First-principles data

With DFT-LDA, we obtain for the cubic ordered Cs0.5Rb0.5(110) surface (No. 221) (12.2 Å thick) a surface energy of 0.20 J/m².
Calculations on monoclinic Ge2BiSbTe5 (No. 8) with GGA-PBE yield a volume of 32.8 Å³ per atom.
Calculations on a two-dimensional structure of Ga5AlSe6 with PBE0@PBE (remark: doubtful) yield an electron affinity of 3.22 eV.
Calculations on tetragonal MoCrO6 (No. 103) with revPBE (remark: doubtful: it includes the strain energy of another functional's geometry) yield a formation energy of -1.51 eV per atom.
With GGA-PBEsol, we obtain for monoclinic ordered Ag2Se0.5Te0.5 (No. 7) a computed gap between filled and empty levels of 0.111 eV.
With GGA-PBE, we obtain for the B1 PbTe(110) surface (13.6 Å thick) an ionization energy of 4.68 eV. Experiment gives PbTe (Fm-3m) an ionisation energy of 5 eV (sum of gap and electron affinity).
Calculations on a sheet of As4P3I3 (Cm) (1 layer) with RPBE+D3 (remark: doubtful) yield an ionization energy of 5.17 eV.
Calculations on Bi substituting for Cd (site 2 of 2) in CdAlGaS4 (P2) (1 in 4) with GGA-PBE yield a lattice constant a of 5.829 Å, a lattice constant b of 9.991 Å, a lattice constant c of 5.827 Å, a mean distance from the doped site to its 4 nearest neighbours of 2.760 Å and a change in volume per atom of 3.530 %.
With GGA-PBE, we obtain for the (10-10) surface of NaHg2 (P6/mmm) (13.4 Å film) a density of states within about 0.2 eV of the Fermi level of 0.383 states/eV per atom.
Calculations on tetragonal SnCuAgNi4Sb (No. 119) with GGA-PBEsol yield a volume of 13.5 Å³ per atom.
Calculations on the S(Br) defect (site 2 of 2) in cubic Ba4GeBr4 (No. 215) (12.5% S doping) with GGA-PBEsol yield a net spin moment of the cell of 1 μB and a largest spin moment on one atom of 0.218 μB.
Calculations on the (11-20) surface of ScGaN2 (P3m1) (5.0 Å film) with r²SCAN yield a mean distance to the nearest neighbour of 1.935 Å, a distance between the film's outermost nuclei of 3.497 Å and a shortest distance between two atoms of 1.858 Å.